DFT results

[ωB97M-V//ωB97X-D3(BJ)] the gas-phase dissociation MoCl3(NH2)⁺ → MoCl2(NH2)⁺ + Cl (remark: not checked against measurements): dissociation energy D_0 = 3.50 eV
[DFT-r2SCAN] diamond cubic silicon (Fd-3m, cubic), complex of a nitrogen interstitial and a hydrogen interstitial, charge 0, C1 symmetry, local vibrational mode: the 2nd highest of 4, a bend or wag of H across its bond to N (remark: the structure may be metastable in r2SCAN): harmonic wavenumber = 1252 1/cm, harmonic mode frequency ω (64-site supercell, Brillouin zone sampled at one point) = 1241 1/cm, harmonic LVM frequency (defect nitrogen as ¹⁵N instead of ¹⁴N) = 1247 1/cm
[DFT-PBEsol] a (111) superlattice of perovskite SrTiO3 and CaZrO3, 1 and 1 cation planes in turn, stress-free, space group Pc, pseudocubic axes a ≤ b ≤ c (remark: not checked against measurements): a = 3.938 angstrom, lattice parameter b = 3.953 angstrom, lattice constant c = 3.953 angstrom, unit-cell volume per formula unit (V/Z) = 61.54 Å³, average M–X–M angle between connected octahedra = 154.7 degrees, maximum deviation of the cell angles from 90° = 0.8 degrees
[ωB97M-V/SMD//B3LYP-D4] wet-etch reaction in which liquid water breaks the Si-Si bond of silicon modeled as a SiH(SiH3)2-SiH3 cluster, 3 further explicit waters, in pure water, direct path with no adduct (remark: this method missed its lab check): ΔG‡ component at 25 °C from the electronic energy in vacuum = 173.7 kJ mol⁻¹, ΔΔG‡_solv (continuum model, 25 °C) = -71.6 kJ mol⁻¹, ZPE part of the Gibbs barrier (25 °C) = -1.1 kJ mol⁻¹, thermal enthalpy term ΔH‡_therm of the Gibbs energy of activation at 25 °C = 0.9 kJ mol⁻¹, contribution of the entropy of activation to ΔG‡ at 25 °C (−TΔS‡) = 39.4 kJ mol⁻¹